Calculated properties

Compound  Case  Theory  Remark  Result
low quartz (SiO2)  O–Ge defect pair (O_i–Ge_Si), charge -1, spin 1/2, about C1 symmetry, nucleus: O with 2 Si at 1.60 to 1.61 Å, 2.76 Å from the atom with the most spin  HSE06 hybrid DFT  -  p-orbital spin population in the atom's PAW sphere 0.006 electrons
reduced-density amorphous InGaZnO4 (ρ = 5.24 g cm⁻³)  In atom (bonded to 5 O; 3.56 Å from the defect) at an O vacancy holding one H (charge -1; as H on metal; the missing O was bonded to 2 In and 1 Zn; nearest metals In at 1.6 Å, In at 1.8 Å, Zn at 2.2 Å, Zn at 2.6 Å and In at 3.4 Å)  LAK on r2SCAN geometries  such values missed their lab check, which had only other elements; a learned potential made the glass; metals trap two of the electrons, and in HSE06 such forms are almost never as stable as charge +1  ¹¹⁵In quadrupolar coupling constant C_Q -394 MHz
hydroxylated monoclinic HfO2(-111), with 2.3 terminal OH and 2.3 bridging OH per nm², then modified (OH replaced by Cl: 0.8 per nm²)  recoil ejection of Cl from the surface, kick along the outward normal to the Cl atom, which has 3 Cl-Hf bonds to the surface and is outermost, 1.31 nm² cell at 0 K, one trajectory after a recoil of 6.254 eV  r2SCAN molecular dynamics  the fragment may still share charge with the slab where its flight was stopped  potential energy gained by the system at time 8.8 fs 0.50 eV; potential energy gained by the system at time 19.3 fs 1.31 eV; potential energy gained by the system at time 28.3 fs 1.85 eV; potential energy gained by the system at time 38.8 fs 2.30 eV; potential energy gained by the system at time 50.8 fs 2.68 eV